Computed values

| Formula | Space group | System | Functional | Remark | Result |
|---|---|---|---|---|---|
| Cu | Fm-3m | H-N pair (interstitial H and interstitial N), 108-site supercell, 2.70 Å apart, sharing 2 host neighbours, H beside 6 Cu, N beside 6 Cu | DFT (r2SCAN) | not checked against measurements | binding energy E$_b$ (positive values indicate an attractive interaction) -0.023 eV |
| amorphous SiO2 with 4.1 OH per nm² | - | band of the Si-O stretch of O bonded to two Si (mixed with the O-Si stretch of SiH3 bonded to O; umbrella of SiH3 bonded to O; one mode per cell) at the reacting site before the step O-H* + O-SiH3* → (O)2SiH2* + H2 (earlier: SiH3(NiPr2) binds at O-H and loses NiPr2 as HNiPr2), 1.5 nm² cell | rev-vdW-DF2 | such values missed their lab check in r2SCAN+rVV10; one small patch, and a learned potential made the glass | vibrational frequency in the harmonic approximation 1025 cm^-1 |
| Si-I | - | (C$_{i}$–F$_{i}$) defect complex, charge -1, atom: Si with 1 F at 1.67 Å, 1 C at 1.76 Å and 2 Si at 2.31 to 2.32 Å, 1.7 Å from the defect | r2SCAN ΔSCF | such values missed their lab check; one k-point can split like atoms by about 0.3 eV; the frozen core may make Si's shifts 10 to 20% too large | Si 2p core-level shift relative to the perfect crystal 0.27 eV; initial-state component of the silicon 2p XPS chemical shift, referenced to the defect-free host -0.12 eV; final-state contribution to the Si 2p core-level shift relative to the perfect crystal 0.39 eV |
| amorphous indium gallium zinc oxide with an atomic ratio of In:Ga:Zn = 2:1:2 | - | H atom (neighbours In at 1.81 Å (which has 5 O), In at 2.00 Å (5 O); nearest O at 2.43 and 2.63 Å) at interstitial H (charge -1; as H on metal; nearest metals In at 1.8 Å, In at 2.0 Å, In at 3.0 Å, Ga at 3.0 Å and Zn at 3.2 Å) | HSE06 on r2SCAN geometries | such values missed their lab check, which had only other elements; a learned potential made the glass; usually not the lowest form at this charge | C_Q (e²qQ/h) of ²H 0.044 MHz; EFG asymmetry parameter η 0.70 |
| the aqueous equilibrium [MoO(OH)4]⁻ + Cl⁻ + H⁺ ⇌ [MoOCl(OH)3(H2O)]⁻ | - | - | r2SCAN-D4/SMD//B3LYP-D4 with no outer waters and a literature proton hydration energy | not checked against measurements, and ωB97M-V/SMD's mean absolute error on binding constants is 8.1 log units | common logarithm of the reaction equilibrium constant at 25 °C 8.5 |
| fluorinated wurtzite ZnO (10-10) surface with an F coverage of 11.9 nm⁻² | - | ligand transfer F* + Al(CH3)3 → CH3* + AlF(CH3)2, which hands CH3 to a top Zn atom (originally bonded to 4 F and 1 O), surface area of 1.34 nm² per cell | RPBE//r2SCAN+rVV10 | r2SCAN+rVV10 missed its lab check on barriers; a higher saddle may lie on the way; a lower path may exist; the saddle may be that of another motion; the surface is metastable, as it has a lower form | activation energy from the adsorbed state -0.07 eV; transition-state energy relative to the separated reactants -0.03 eV; backward barrier from the adsorbed product state 0.70 eV; effective barrier including desorption, defined as the largest rise from any state to a later state 0.37 eV |
| hydroxylated monoclinic ZrO2(-111), with 4.5 bridging OH per nm², carrying the product of O-H* + MoO2Cl2 → O-MoO2Cl* + HCl | - | reaction MoO2Cl* + H2 → (MoO2Cl·H2)* (with its H-H bond parted), 10 Pa gas pressure, 1.33 nm² cell | transition-state theory on HSE06-D3(BJ)//r2SCAN+rVV10 | not checked against measurements; a structure isn't fully relaxed; the precursor's own reaction is doubtful; the product can fall back, so it assumes a further step that takes 1 s; with estimated vibrations | log10 of the net rate per site in s⁻¹ at 150 °C, ignoring competing reactions -16.7; log10 of the net rate per site in s⁻¹ at 250 °C, ignoring competing reactions -13.0; log10 of the net rate per site in s⁻¹ at 350 °C, ignoring competing reactions -10.5; log10 of the net rate per site in s⁻¹ at 450 °C, ignoring competing reactions -9.0 |
| Mo(110)-(2×1)-O (θ = 1/2, 3-fold hollow sites) | - | C atom (bonded to H, N and C; one of 2 alike) of intact adsorbed pyridine, surface coverage 0.89 nm⁻² | r2SCAN ΔSCF on r2SCAN+rVV10 geometries | not checked against measurements | core-level C 1s binding-energy shift (relative to C bonded to H, N and C in gaseous pyridine, after adding the adsorbate-free surface's work function) -1.11 eV; initial-state part of the C 1s shift (relative to C bonded to H, N and C in gaseous pyridine, after adding the adsorbate-free surface's work function) 2.05 eV; final-state (screening) part of the C 1s shift (relative to C bonded to H, N and C in gaseous pyridine, after adding the adsorbate-free surface's work function) -3.16 eV |
| the reactant complex of the gas-phase protolysis MoOF4 + HN(CH3)2 → MoO(N(CH3)2)F3 + HF | - | singlet | ωB97X-D3(BJ) | - | interatomic distance R(Mo-F) for the bond cleaved during the reaction 1.86 angstrom; Mayer bond order of the Mo–F bond broken in the reaction 0.88; interatomic distance R(H-N) for the bond cleaved during the reaction 1.02 angstrom; Mayer bond order of the H–N bond broken in the reaction 0.95; separation of the molybdenum and nitrogen atoms between which the reaction forms a bond 2.42 angstrom; MBO(Mo–N) for the bond formed during the reaction 0.36 |
| decomposition of surface-bound SiHN(CH$_3$)$_2$ to surface-bound N(CH$_3$)$_2$ and SiH on silicon-terminated tetragonal MoSi$_2$(112) | - | - | harmonic transition-state theory on optB88-vdW//rev-vdW-DF2 | the same calculation in rev-vdW-DF2 missed its lab check on barriers; the surface itself rearranges | log10(k$_f$/s⁻¹) at 200 °C 12.5; log10(k$_f$/s⁻¹) at 300 °C 12.6; log10(k$_f$/s⁻¹) at 400 °C 12.7; lg(k$_{rev}$/s⁻¹) at 300 °C, site-normalised, unit coverages 10.9 |
| substrate-free Hf$_{0.5}$Zr$_{0.5}$O$_2$ film with a thickness of 6 cation layers, cut parallel to the (001) plane of the polar Pca21 crystal | - | polar axis: c, cation order: alternating Hf/Zr planes, substitution: 2 F for one O, substitutions per face: 2 per 26 Å² cell, face labels: by as-cut polarization | r2SCAN+rVV10 | not checked against measurements; the film left that phase as it relaxed, and what it became depends on the search | average metal–fluorine bond distance for F bonded to 2 cations at the positively poled surface 2.11 angstrom; average q$_{Bader}$ of F bound to 2 cations (P+ face) -0.74 e; average metal–oxygen bond distance for O bonded to 3 cations at the positively poled surface 2.07 angstrom; average q$_{Bader}$ of O bound to 3 cations (P+ face) -1.29 e |
| amorphous Al$_2$O$_3$ film surface with an areal OH density of 7.2/nm² | - | isopropoxodimethylaluminium adsorbed on a full inhibitor layer of bis(dimethylamino)dimethylsilane (bound by SiMe2(NMe2)2 + H* → SiC4H12N* + C2H7N; 1.8 per nm²), 10 Pa gas pressure, 1.11 nm² cell | transition-state theory on ωB97M-V//r2SCAN+rVV10 | not checked against measurements; one patch of a glass that a learned potential made; the slab has a lower form; with estimated vibrations | base-10 logarithm of the equilibrium fractional coverage of the intact adsorbate at 250 °C, without reactions 0.0 |
| borosilicate glass with four B to 15 Si (modelled as Si30B8O72) | - | reaction B-O + NH3 → B-NH2 + H-O of one molecule with one B-O bond, at one 1.36 Å bond picked as typical, with the attacked B bonded to 3 O, and the leaving O to 1 B and 1 Si at an angle of 145° to the bond, at the transition state | r2SCAN+rVV10 | the glass is a bond-switching model | imaginary-mode wavenumber with the rest of the host held rigid 829 cm^-1; B–O distance (attacked atom to leaving atom) 1.76 angstrom; distance between the attacked B and the N of the molecule 1.53 angstrom; r(N_mol···H_transferred) 1.44 angstrom; internuclear distance r from the migrating H to the leaving-group O 1.10 angstrom |
| amorphous indium gallium zinc oxide with an atomic ratio of In:Ga:Zn = 4:1:1 | - | In atom (neighbours O at 2.02, 2.12, 2.25 and 2.43 Å; H at 1.80 Å; nearest metal In at 3.27 Å; 1.8 Å from the defect) at an O vacancy holding one H (charge 0; as H on metal; the missing O was bonded to 3 In and 1 Ga; nearest metals In at 2.1 Å, In at 2.4 Å, Ga at 2.6 Å, In at 3.0 Å and In at 3.0 Å) | LAK on r2SCAN geometries | not checked against measurements; a learned potential made the glass; the isotropic part lacks core polarization; this form is never the stable one in HSE06 | isotropic hyperfine parameter a for In-115 117 MHz; principal hyperfine parameter A$_{ii}$ of ¹¹⁵In (smallest in magnitude) 110 MHz; principal ¹¹⁵In hyperfine coupling constant of intermediate magnitude 110 MHz; ¹¹⁵In HFCC (largest-magnitude principal component) 130 MHz |
| Rh | Fm-3m | B step (close-packed, with a triangular microfacet) on the (111) surface, unreconstructed, one layer high, from the vicinal (331) surface with terraces 5.4 Å wide | LDA on rescaled PBEsol geometries | such dipoles came out smaller than the few measured ones | dipole moment per step-edge period μ$_{step}$ (positive for a work function decrease) 0.167 D |
| beta-Si$_3$N$_4$ (0001) (clean surface) | - | N atom (in C9H24HfN3; bonded to 2 C and Hf) of the adsorbed product of the step Hf(NEtMe)4 → Hf(NEtMe)3* + NEtMe*, surface coverage 0.67 nm⁻² | HSE06 ΔSCF on r2SCAN+rVV10 geometries | not checked against measurements; the surface is metastable, as it has a lower form; the product may have lower forms | N 1s binding energy shift vs. N bound to 2 C and Hf in gaseous TEMAH 1.76 eV |